According to GGA-PBEsol, substitutional O on N sites at the (11-21) twin boundary of WC-type TaN (one solute per 0.66 nm² of boundary area) (remark: not checked against measurements) has a segregation energy from a substitutional site in bulk TaN (negative if bound) (most stable site) of -0.60 eV.

According to r²SCAN+rVV10//rev-vdW-DF2, scission of surface-bound BH2N(CH3)2 into surface-bound N(CH3)2 and BH2 on Mo(111) (remark: not checked against measurements) has a reaction energy (each species adsorbed separately) of -0.42 eV.

According to HISS, interstitial H near the Al2O3/GaN(0001) interface (Al2O3/GaN(000-1) (N face) interface 2, 5.1 Å into the GaN, 1 N bonded at q = +1, 3 Ga bonded at q = -1) (remark: one site in one model; shallow levels aren't counted) has a stable charge with the Fermi level at the VBM of GaN of 1 e and a stable charge with the Fermi level at the CBM of GaN of -1 e.

According to r²SCAN-D4/SMD//B3LYP-D4, the aqueous cleavage of the Si-Cl bond of Si(OSiH3)(OH)2-Cl (a cluster model of SiO2 with leftover Cl) by acid hydrolysis with H3O⁺ (1 M etchant, 3 more waters treated explicitly, associative channel) (remark: this method missed its lab check; the change with temperature is unreliable; probably too high, as the hydronium must stay beside the bond) has a log10 of the Eyring rate per bond in s⁻¹ (80 °C, 1 mol/L of etchant) of 2.2 and a log10 of the Eyring rate per bond in s⁻¹ (160 °C, 1 mol/L of etchant) of 2.3.